Calculated properties

| formula | space group | method | result |
|---|---|---|---|
| hexagonal Sc3Pd2CuAl3 | P-62m | DFT-r2SCAN | Drude plasma frequency 4.11 eV; square root of the mean-square Fermi velocity 4.68 ×10⁵ m/s; λ × ρ0 15.1 ×10⁻¹⁶ Ω m²; min. plasma freq. 3.13 eV; ħω_p (max) 5.57 eV; ρ × λ (best axis) 9.66 ×10⁻¹⁶ Ω m² |
| Y6P2Se3S | C2/m | DFT-r2SCAN | ρλ along the worst axis 31.9 ×10⁻¹⁶ Ω m² |
| tetragonal ZrTaAu | P4/nmm | DFT-r2SCAN | reflectance at 450 nm 52 %; reflectance at 550 nm 49 %; reflectance at 633 nm 49 %; reflectance at 650 nm 49 % |
| tetragonal TiZn12 | I4/mmm | DFT-r2SCAN | closest Zn–Zn contact distance 2.51 Å; Ti–Zn nearest-neighbor distance 3.00 Å |
| monoclinic cobalt ultraphosphate (CoP4O11) | P21/c | r²SCAN+U shifted to the HSE06 gap | refractive index (589 nm, nearly ⊥ bc plane) 1.57; refractive index at 589 nm at 3° to the c axis 1.59; refractive index along the b axis at 589 nm 1.59 |
| tetragonal La2MgIr3Al4 | P-4m2 | DFT-r2SCAN | σ_abs/V for a small spherical nanoparticle in water at λ = 400–700 nm 17 μm²/μm³; σ_abs/V for a small spherical nanoparticle in water at λ = 700–1350 nm 6.1 μm²/μm³ |
| monoclinic Mg2Rh3O8 | C2/m | DFT-r2SCAN | Rh 4d orbital occupancy per atom 7.0; occupied Rh 4d band centre relative to EF -3.23 eV; O 2p orbital occupancy per atom 5.0; occupied O 2p band centre relative to EF -3.94 eV |
| rhombohedral SrIrO3 | R-3c | DFT-r2SCAN | bare conduction-electron plasma energy Ep 2.26 eV; minimum principal-axis bare plasma energy ħω_p,min 2.13 eV; lowest-energy plasmon 1.10 eV; energy width of the transparent range above the plasmon 0.00 eV; total solar absorptance of an opaque surface 66 %; T_vis of a 10 nm film 48 % |
| orthorhombic NbAuZnGa | Pmmm | DFT-r2SCAN | ρλ along the worst axis 20.8 ×10⁻¹⁶ Ω m² |
| Sc4C2TeSe | P-6m2 | DFT-r2SCAN | bare conduction-electron plasma energy Ep 2.66 eV; minimum principal-axis bare plasma energy ħω_p,min 0.45 eV; lowest-energy plasmon 18.27 eV; total solar absorptance of an opaque surface 62 %; T_vis of a 10 nm film 32 %; width of the photon-energy range with hyperbolic dispersion 0.06 eV |
| trigonal Hf3SnCN | P-3m1 | DFT-r2SCAN | width of the photon-energy range with hyperbolic dispersion 0.00 eV; average imaginary part of the interband relative permittivity (800–2500 nm) 38 |
| tetragonal Ca2Au4InGa3 | P-4m2 | DFT-r2SCAN | volume per atom 21 A^3/atom |
| orthorhombic LiLaPaN3 | Cmcm | DFT-r2SCAN | ΔEf -1.5 eV/atom |
| C16H24Mn2N2O10 | P-1 | r²SCAN+rVV10 | zz component of the N electric-field-gradient tensor in its principal axis system -7.85 ×10²¹ V/m²; asymmetry parameter η of the N EFG tensor 0.06; magnitude of CQ(N) 3.88 MHz; highest N NQR frequency 2.97 MHz; zz component of the Mn electric-field-gradient tensor in its principal axis system 5.88 ×10²¹ V/m²; asymmetry parameter η of the Mn EFG tensor 0.08 |
| orthorhombic Rh5Zn6Ga | Immm | DFT-r2SCAN | volume per atom 14 A^3/atom |
| orthorhombic LaMgGa | Pnma | DFT-r2SCAN | reflectance at 450 nm 64 %; reflectance at 550 nm 62 %; reflectance at 633 nm 60 %; reflectance at 650 nm 60 % |